Simulation summary

* amorphous In-Ga oxide (In:Ga = 3:1), O atom (bonded to 4 In; 2.54 Å from the defect) at an O vacancy holding two H (charge 0; as two H on metals; the missing O was bonded to 3 In; nearest metals In at 1.9 Å, In at 2.1 Å, In at 2.1 Å, In at 3.7 Å and In at 3.7 Å): r2SCAN meta-GGA (remark: such values missed their lab check; a learned potential made the glass) C_Q(¹⁷O) 2.85 MHz, η_Q 0.41
* glassy InGaZnO4, O atom (bonded to 1 In, 1 Ga and 1 Zn; 2.79 Å from the defect) at an O vacancy holding two H (charge +2; as one H on metal and a hydroxyl; the missing O was bonded to 3 In and 1 Zn; nearest metals Zn at 1.7 Å, In at 2.2 Å, In at 2.3 Å, In at 2.5 Å and Zn at 3.0 Å): HSE06 on r2SCAN geometries (remark: such values missed their lab check; a learned potential made the glass) C_Q(¹⁷O) 3.98 MHz
* amorphous mixed oxide of indium, gallium and zinc in the atomic proportions 3:1:1, O atom (bonded to 4 In; 3.67 Å from the defect) at an O vacancy (charge 0; the missing O was bonded to 1 In and 2 Ga; nearest metals Ga at 1.6 Å, In at 1.7 Å, Ga at 2.4 Å, Zn at 2.6 Å and In at 3.4 Å): r2SCAN meta-GGA (remark: such values missed their lab check; a learned potential made the glass) C_Q(¹⁷O) -1.66 MHz, η_Q 0.87
* amorphous In-Ga-Zn oxide (In:Ga:Zn = 2:1:1), O atom (bonded to 1 In and 2 Ga; 2.79 Å from the defect) at an O vacancy (charge +2; the missing O was bonded to 1 In, 1 Ga and 2 Zn; nearest metals Zn at 1.9 Å, Ga at 2.0 Å, In at 2.0 Å, Zn at 2.7 Å and Zn at 3.7 Å): HSE06 on r2SCAN geometries (remark: such values missed their lab check; a learned potential made the glass; includes a lasting rearrangement of the glass) C_Q(¹⁷O) 5.38 MHz